DFT results

surface reaction BHN(C(CH3)(NCH3))(CH3)(ads) → Me-amd(ads) + BH(ads) on Cu(111), Me-amd: N,N'-dimethylacetamidinate by r2SCAN+rVV10//rev-vdW-DF2 (remark: the same calculation in rev-vdW-DF2 missed its lab check) -> intrinsic activation energy of the surface step, from the adsorbed reactant 1.11 eV
dissociation of adsorbed SiN(CH3)2 into adsorbed N(CH3)2 and an adsorbed Si atom on Si-terminated Mo5Si3(110) by optB88-vdW//rev-vdW-DF2 (remark: the same calculation in rev-vdW-DF2 missed its lab check) -> intrinsic activation energy of the surface step, from the adsorbed reactant 1.08 eV